Calculated properties

With DFT (LDA), we obtain for TaSiC2 (P3m1) (remark: without LO-TO splitting) a top zone-centre optical mode of 739 cm^-1.